At the GW (G0W0 from r2SCAN) level, GaCd2CuS4 (Pmn21) shows a strong-absorption onset (α = 10 μm⁻¹) of 3.036 eV, a reflectance at 589 nm of 20.53 %, a real part of the complex refractive index at 589 nm of 2.627, a real part of the complex refractive index at 193 nm of 2.462 and an imaginary refractive index (193 nm) of 1.709. According to DFT (PBEsol), CdZn5SiO8 (Immm) has a strong-absorption onset (α = 10 μm⁻¹) of 3.217 eV, a reflectance at 589 nm of 15.88 %, a real part of the complex refractive index at 589 nm of 2.324, an imaginary refractive index (589 nm) of 0.028, a real part of the complex refractive index at 193 nm of 2.062 and an imaginary refractive index (193 nm) of 0.655. At the HSE06 hybrid DFT level, Pb4CaTe5 (I4/m) shows a strong-absorption onset (α = 10 μm⁻¹) of 1.940 eV, a reflectance at 589 nm of 52.28 %, a real part of the complex refractive index at 589 nm of 5.973, an imaginary refractive index (589 nm) of 1.201, a real part of the complex refractive index at 193 nm of 1.056 and an imaginary refractive index (193 nm) of 1.899. As measured, Mg2SiO4 (β, Imma) at ambient pressure has a refractive index of 1.702 (polycrystal, at 589 nm, mean index, very fine-grained pseudo-isotropic sample). According to DFT (PBEsol), wadsleyite (Mg2SiO4) (Imma) (at 20 GPa) has a strong-absorption onset (α = 10 μm⁻¹) of 6.948 eV, a reflectance at 589 nm of 7.581 %, a real part of the complex refractive index at 589 nm of 1.760, an imaginary refractive index (589 nm) of 0.000, a real part of the complex refractive index at 193 nm of 2.018 and an imaginary refractive index (193 nm) of 0.087. According to DFT (PBEsol), ScGaN2 (P-3m1) has a strong-absorption onset (α = 10 μm⁻¹) of 1.954 eV, a reflectance at 589 nm of 32.30 %, a real part of the complex refractive index at 589 nm of 3.532, an imaginary refractive index (589 nm) of 0.574, a real part of the complex refractive index at 193 nm of 2.588 and an imaginary refractive index (193 nm) of 2.125. At the AK13 level, Cu2InAlSe4 (C2) shows a strong-absorption onset (α = 10 μm⁻¹) of 1.920 eV, a reflectance at 589 nm of 29.37 %, a real part of the complex refractive index at 589 nm of 3.015, an imaginary refractive index (589 nm) of 0.977, a real part of the complex refractive index at 193 nm of 2.483 and an imaginary refractive index (193 nm) of 1.198. At the HSEsol level, AgCa2LiCl6 (R3) (at p = 1.5 GPa) shows a strong-absorption onset (α = 10 μm⁻¹) of 6.413 eV, a reflectance at 589 nm of 7.642 %, a real part of the complex refractive index at 589 nm of 1.764, an imaginary refractive index (589 nm) of 0.000, a real part of the complex refractive index at 193 nm of 2.316 and an imaginary refractive index (193 nm) of 0.152. According to DFT (PBEsol), In3Al2P3Sb2 (Imm2) (on the lattice of In3Al2As3Sb2) has a strong-absorption onset (α = 10 μm⁻¹) of 1.669 eV, a reflectance at 589 nm of 41.39 %, a real part of the complex refractive index at 589 nm of 4.288, an imaginary refractive index (589 nm) of 1.142, a real part of the complex refractive index at 193 nm of 0.882 and an imaginary refractive index (193 nm) of 2.224.